crystal, symmetry, case, functional, remark, result, measured
4H-SiC, P63mc, "-2.4% biaxial strain in the (0001) plane, other dimensions held", GFN1-xTB (tight binding), -, harmonic mean of the directional hole effective masses 1.048 m0; strain energy 22.27 meV atom⁻¹; average in-plane stress (σxx + σyy)/2 (tensile > 0) -13.85 GPa, "unstrained SiC (4H, P63mc): hole mass = 1 m_e (300 K)"
In2B4As3P3, Amm2, -, r2SCAN+rVV10, -, D(E) averaged from about 0.4 eV below to about 0.4 eV above EF 0.297 states/eV per atom, -
WZrSSe3, P3m1, -, GFN1-xTB (tight binding), doubtful: it relaxed to a cell whose proportions differ from the given one's by over 8%, minimum optical phonon frequency ω_min at the Γ point (imaginary modes negative) 19.33 cm-1, -
TiTaC2, R-3m, -, GGA-PBEsol, -, D(E) averaged from about 0.2 eV below to about 0.2 eV above EF 0.294 states/eV per atom; mean Fermi velocity ⟨vF⟩ 6.832 10⁵ m/s, -
GaAl7As4Sb4, Cm, +3% biaxial strain in the (100) plane, GGA-PBEsol, -, longest As–X distance (X = first-shell neighbor) 2.560 angstrom; perpendicular strain ε⊥ along the (100) normal -1.344 %, -
Sn2GeSi, P3m1, -0.75% biaxial strain in the (0001) plane, GGA-PBE, -, lattice parameter a 4.295 angstrom; c lattice constant 7.144 angstrom; density 4.920 g/cc; mean nearest-neighbour distance 2.637 angstrom; shortest Sn–neighbor distance in the first coordination shell 2.629 angstrom; longest Sn–X distance (X = first-shell neighbor) 2.689 angstrom, -
Y2Se2Te, -, two-dimensional (2D) nanosheet, r²SCAN, doubtful, electron affinity 4.7 eV, -
B2NP, P3m1, -1% biaxial strain in the (11-20) plane, PET-MAD-S 1.6 (machine-learned potential), -, strain energy 3.358 meV atom⁻¹; average in-plane stress (σxx + σyy)/2 (tensile > 0) -6.044 GPa, -
CdHgZn2Se4, P3m1, P3m1 order with 10% unlike pairs, Stillinger-Weber (force field), -, cell volume per atom 25 Å³/atom, -
MoS2, -, "two-dimensional (2D) nanosheet, +2.4% biaxial strain in its plane", HSE06@PBE, -, VBM depth below vacuum 6.0 eV, -
Re2S3Te, Imm2, -, PBE+D3(BJ), -, D(E) averaged from about 0.4 eV below to about 0.4 eV above EF 0.449 states/eV per atom, -
ScTaFe3Pt3, P-4m2, -1% biaxial strain in the (001) plane, GGA-PBE, -, net spin moment 0.7 μB/atom, -